formula, space group, case, theory, result
B2 RuZr, "Pm-3m, no. 221", -3% biaxial strain in the (001) plane, DFT (PBE), out-of-plane (c-axis) ρλ product 12.26 10⁻¹⁶ Ω m²; strain energy 36.23 meV/atom; direction-averaged in-plane stress σ_ip (positive for tension) -11.52 GPa
tetragonal TaTiNbN3 (tantalum titanium niobium nitride), "I4mm, no. 107", on the lattice of HfTiNbN3, DFT (PBEsol), out-of-plane (c-axis) ρλ product 6.748 10⁻¹⁶ Ω m²
tetragonal TiTa2C3 (titanium tantalum carbide), "I4/mmm, no. 139", -, DFT (PBEsol), out-of-plane (c-axis) ρλ product 8.495 10⁻¹⁶ Ω m²
hexagonal close-packed yttrium, -, -, DFT (PBEsol), out-of-plane (c-axis) ρλ product 6.181 10⁻¹⁶ Ω m²
tetragonal CaGaC (calcium gallium carbide), "P4/nmm, no. 129", -, DFT (r2SCAN), out-of-plane (c-axis) ρλ product 47.22 10⁻¹⁶ Ω m²
tetragonal intermetallic TiCoCu2, "P4mm, no. 99", -, DFT (r2SCAN), out-of-plane (c-axis) ρλ product 52.21 10⁻¹⁶ Ω m²
tetragonal intermetallic CuAl4, "I4/m, no. 87", -, DFT (r2SCAN), out-of-plane (c-axis) ρλ product 5.899 10⁻¹⁶ Ω m²
OsO2, P42/mnm, at 5 GPa, DFT (PBEsol), out-of-plane (c-axis) ρλ product 15.90 10⁻¹⁶ Ω m²